Simulation summary

rev-vdW-DF2 gives a neutral Ga-on-Sn antisite in Ti6GaSn2 (P31m) (27-atom cell, from the pure elements) (remark: doubtful: it includes the strain energy of another functional's geometry) a ΔE_f of 0.02 eV.

SevenNet-l3i5 (machine-learned potential) predicts that a neutral native yttrium interstitial in BaY2O4 (No. 227) (28-atom simulation cell, with respect to the elemental phases) (remark: doubtful: the cell, or its vacuum, may be too small for this result) has a ΔE_f of 3.11 eV.

r²SCAN predicts that a neutral Zn-on-Mg antisite (next to 1 Au, 3 Mg and 12 Zn) in Mg3AuZn8 (Cm) (36-atom cell, from the pure elements) has a ΔE_f of 0.72 eV.

GGA-PBEsol predicts that the neutral arsenic vacancy (site 2 of 2) in Y6As3TeS2 (No. 12) (36-atom simulation cell, with respect to the elemental phases) (remark: doubtful: it relaxed to a cell whose proportions differ from the given one's by over 8%) has a ΔE_f of 3.67 eV.

r²SCAN predicts that the neutral phosphorus vacancy (site 3 of 4) in TaNb5As2P4 (No. 1) (48-atom simulation cell, with respect to the elemental phases) has a ΔE_f of 4.48 eV.

DFT-LDA gives a neutral Pb vacancy (site 3 of 4) in Pb3SSe2 (P-1) (24-atom cell, from the pure elements) a ΔE_f of 2.00 eV.

GGA-PBEsol gives the neutral oxygen vacancy (5-fold site) in Ca2PtO4 (No. 65) (28-atom simulation cell, with respect to the elemental phases) a ΔE_f of 3.65 eV.

GGA-PBEsol gives the neutral lead vacancy (site 2 of 3) in Pb5SnSe6 (No. 164) (36-atom simulation cell, with respect to the elemental phases) a ΔE_f of 1.82 eV.

GGA-PBEsol predicts that the neutral iron vacancy (site 4 of 4) in Fe4Co5Ni7 (No. 10) (32-atom simulation cell, with respect to the elemental phases) has a ΔE_f of 2.17 eV.

MACE-MPA-0 (machine-learned potential) predicts that a neutral Al vacancy in Nb2NiAl3 (P63/mmc) (36-atom cell, from the pure elements) has a ΔE_f of 2.42 eV.

GGA-PBEsol predicts that a neutral Ga interstitial in Ga4AlP3Sb2 (Cm) (30-atom cell, from the pure elements) has a ΔE_f of 2.23 eV.

r²SCAN predicts that the neutral sulfur vacancy in ordered GaSe0.5S0.5 (No. 166) (32-atom simulation cell, with respect to the elemental phases) (remark: doubtful: it includes the strain energy of another functional's geometry) has a ΔE_f of 3.49 eV.

MACE-MPA-0 (machine-learned potential) predicts that a neutral In interstitial in Zr3Co2In3 (P31m) (24-atom cell, from the pure elements) has a ΔE_f of 2.21 eV.

HSE gives a neutral Te vacancy in Cs2TeCl4I2 (I4/m) (36-atom cell, from the pure elements) (remark: doubtful: it includes the strain energy of another functional's geometry) a ΔE_f of 3.36 eV.

r²SCAN predicts that a neutral ruthenium antisite on the iridium site in Hf3Ru2Ir (No. 123) (24-atom simulation cell, with respect to the elemental phases) has a ΔE_f of 0.16 eV.

vdW-DF-C09 gives the neutral sulfur vacancy (site 2 of 4) in ordered In0.25Ga0.75S (No. 160) (32-atom simulation cell, with respect to the elemental phases) (remark: doubtful: it includes the strain energy of another functional's geometry) a ΔE_f of 1.99 eV.